[DFT-r2SCAN] Ge1 Hf1 Sc1 Si1 [Pmn2₁]: average DOS within approximately ±0.4 eV of the Fermi level = 0.440 states/eV per atom
[SCAN] Pt1 Ru1 [P4/mmm]: average DOS within approximately ±0.4 eV of the Fermi level = 1.195 states/eV per atom, isotropically averaged Drude plasma energy = 9.243 eV, basal-plane Drude plasma energy ħω_p = 9.038 eV, c-axis Drude plasma frequency = 9.640 eV, mean ρ0 × λ over crystal directions = 3.748 10⁻¹⁶ Ω m², in-plane ρλ product = 3.887 10⁻¹⁶ Ω m²
[PBE+D2] Mo1 Nb1 S2 Se2 [P-6m2] (remark: doubtful): average DOS within approximately ±0.4 eV of the Fermi level = 0.426 states/eV per atom
[r2SCAN+rVV10] Mo1 N2 V1 [P-3m1], neutral Mo antisite on the vanadium site, 36-atom host supercell: average DOS within approximately ±0.4 eV of the Fermi level = 0.440 states/eV per atom